MS-PBEl run on SnGaTi₄ [P6̄m2], biaxially strained by +1% in the (0001) plane finished: density of electronic states g(E) within roughly 0.2 eV on either side of the Fermi level = 0.979 states/eV per atom, strain energy per atom = 3.335 meV per atom, average in-plane stress (σxx + σyy)/2 (tensile > 0) = 3.104 GPa